DFT results

ZnPb2SnS4 [C2/m]
functional: DFT-r2SCAN
remark: doubtful: it relaxed to a cell whose proportions differ from the given one's by over 8%
G_VRH: 19.31 GPa
Hill-averaged Young's modulus: 47.65 GPa
Poisson's ratio (Hill): 0.234
polycrystalline longitudinal elastic wave velocity vl: 3.022 km s⁻¹
polycrystalline transverse sound velocity: 1.781 km s⁻¹

UCo2Ge2 [I4/mmm], +0.8% biaxial strain in the (001) plane
functional: DFT-r2SCAN
electronic DOS in a window of about ±0.2 eV centered on the Fermi energy: 1.118 states/eV per atom
spin polarization ratio near the Fermi energy: 44.91 %
highest spin magnetic moment among all atomic sites: 2.246 μB